LiBa2AlSn2 intermetallic (space group P-4m2) by DFT (PBE) → calculated bandgap 0.00 eV
Eu4H2O3 (space group P-3m1) by DFT (PBE) → calculated bandgap 0.00 eV
Sc2Ga3 intermetallic (space group P4/m) by DFT (r2SCAN) → calculated bandgap 0.00 eV
sodium lithium palladium hydride (NaLiPdH4) (space group Pmmm) by hybrid DFT (HSE06) → calculated bandgap 0.71 eV
zinc tin sulfide (Zn2SnS4) (space group I-42m) by DD-r2SCANH with spin-orbit coupling → calculated bandgap 3.23 eV
Ag2BaSiSe4 (space group I222) by hybrid DFT (HSE06) → calculated bandgap 1.25 eV [experiment: Ag2BaSiSe4 (tetragonal, I-42m): band gap 1.83 eV]
SrHgO2 (space group R-3) by hybrid DFT (HSE06) → calculated bandgap 3.80 eV
lithium europium telluride (Li4EuTe3) (space group R-3m) by DFT (PBE) → calculated bandgap 0.25 eV
osmium boride (Os2B3) (space group P6_3/mmc) by DFT (r2SCAN) → calculated bandgap 0.00 eV
radium cadmium arsenide (RaCd2As2) (space group I4/mmm) by hybrid DFT (HSE06) → calculated bandgap 0.60 eV
NaTl2InF6 (space group Fm-3m) by hybrid DFT (HSE06) → calculated bandgap 5.49 eV
lead hydroxychloride (Pb(OH)Cl) (space group Pnma) by r2SCANh → calculated bandgap 4.50 eV